Simulation summary

According to PBEsol+D3(BJ), MgCdO2 (R3m, #160) (remark: doubtful) has a mean electronic dielectric constant ε∞ of 4.870 and a long-wavelength index of refraction (isotropic average) of 2.207.